Formula  System  Theory  Remark  ¹⁷O quadrupole coupling C_Q (eQV_zz/h) [MHz]
In-Ga-Zn oxide (amorphous, 4:1:1 metal atomic ratio)  O atom (bonded to 1 In, 1 Ga and 2 Zn; 2.91 Å from the defect) at interstitial H (charge -1; as H on metal; nearest metals In at 1.8 Å, In at 1.9 Å, Zn at 3.1 Å, In at 3.3 Å and Ga at 3.3 Å)  LAK on r2SCAN geometries  such values missed their lab check; a learned potential made the glass; usually not the lowest form at this charge  2.49